Simulation summary

When Co3NiSi8 [C2/m] (biaxial ε∥ = +1.5%, (100) plane) is calculated with DFT (PBEsol), the volume is 12.8 Å³/atom.
We ran DFT (PBE) on HfZrTaO6 [P3m1] (under +2.25% shear between [11-20] and [0001]) and found that its density of states within about 0.2 eV of the Fermi energy is 0.676 states/eV per atom, its energy difference ΔE with respect to the unstrained lattice is 1.867 meV/atom and its shear stress σs is 2.600 GPa.
We ran PBE+U on EuCuAl4 [Cmcm] and found that its volume is 18.8 Å³/atom.
When rocksalt tin monophosphide is calculated with PET-MAD-S 1.6 (machine-learned potential), the polycrystalline longitudinal sound velocity is 4.667 km s⁻¹, the isotropic aggregate VS is 2.643 km s⁻¹ and the Debye characteristic temperature from elastic data is 315.3 K.